Calculated properties

- 6-layer WS<sub>2</sub> with the layer registry AbA/BcB/AbA/CaC/AbA/BcB, sites lettered from the bottom, anions in capitals: LDA (remark: not checked against measurements) mean on-site electrostatic potential of layer 2 with respect to that of layer 1 (layers labeled from the bottom) -65.9 mV, mean on-site electrostatic potential of layer 3 with respect to that of layer 2 (layers labeled from the bottom) 77.4 mV, mean on-site electrostatic potential of layer 4 with respect to that of layer 3 (layers labeled from the bottom) 78.0 mV, mean on-site electrostatic potential of layer 5 with respect to that of layer 4 (layers labeled from the bottom) -78.1 mV, mean on-site electrostatic potential of layer 6 with respect to that of layer 5 (layers labeled from the bottom) -91.3 mV
- 6L WSe<sub>2</sub> with AbA/CaC/BcB/CaC/AbA/BcB stacking, sites lettered from the bottom, anions in capitals: rev-vdW-DF2 with spin-orbit coupling (remark: not checked against measurements) mean on-site electrostatic potential of layer 2 with respect to that of layer 1 (layers labeled from the bottom) 61.5 mV, mean on-site electrostatic potential of layer 3 with respect to that of layer 2 (layers labeled from the bottom) 51.7 mV, mean on-site electrostatic potential of layer 4 with respect to that of layer 3 (layers labeled from the bottom) -51.5 mV, mean on-site electrostatic potential of layer 5 with respect to that of layer 4 (layers labeled from the bottom) -53.3 mV, mean on-site electrostatic potential of layer 6 with respect to that of layer 5 (layers labeled from the bottom) -61.5 mV
- 5-layer stack of InSe in AbbA BccB CaaC BccB CaaC stacking, sites lettered from the bottom, anions in capitals: rev-vdW-DF2 with spin-orbit coupling (remark: not checked against measurements) mean on-site electrostatic potential of layer 2 with respect to that of layer 1 (layers labeled from the bottom) 13.0 mV, mean on-site electrostatic potential of layer 3 with respect to that of layer 2 (layers labeled from the bottom) -5.6 mV, mean on-site electrostatic potential of layer 4 with respect to that of layer 3 (layers labeled from the bottom) 11.2 mV, mean on-site electrostatic potential of layer 5 with respect to that of layer 4 (layers labeled from the bottom) -31.6 mV
- 3-layer stack of α-In2Se3 (fourfold side down) in AbBcA CaAbC BcCaB stacking, sites lettered from the bottom, anions in capitals: rev-vdW-DF2 with spin-orbit coupling (remark: not checked against measurements; rough, as the gap is nearly or fully closed) mean on-site electrostatic potential of layer 2 with respect to that of layer 1 (layers labeled from the bottom) -636.3 mV, mean on-site electrostatic potential of layer 3 with respect to that of layer 2 (layers labeled from the bottom) -586.5 mV